{"formula": "NbBO4", "sg": "I41/amd", "xc": "r2SCAN + SOC", "hole-band spin splitting [meV]": 0.00, "valence-band spin-splitting coefficient α [eV Å]": 0.00, "spin splitting Δ_CB [meV]": 0.00, "spin-splitting strength α in the conduction band [eV Å]": 0.00}
{"formula": "Y2O3", "sg": "P21/m", "xc": "r2SCAN + SOC", "hole-band spin splitting [meV]": 0.00, "valence-band spin-splitting coefficient α [eV Å]": 0.00, "spin splitting Δ_CB [meV]": 0.00, "spin-splitting strength α in the conduction band [eV Å]": 0.00}
{"formula": "FrK2Ag3As2", "sg": "R-3m", "xc": "r2SCAN + SOC", "hole-band spin splitting [meV]": 0.00, "valence-band spin-splitting coefficient α [eV Å]": 0.00, "spin splitting Δ_CB [meV]": 0.00, "spin-splitting strength α in the conduction band [eV Å]": 0.00}
{"formula": "C12H6N18ORb2", "sg": "C2/c", "xc": "r2SCAN + SOC", "hole-band spin splitting [meV]": 0.00, "valence-band spin-splitting coefficient α [eV Å]": 0.00, "spin splitting Δ_CB [meV]": 0.00, "spin-splitting strength α in the conduction band [eV Å]": 0.00}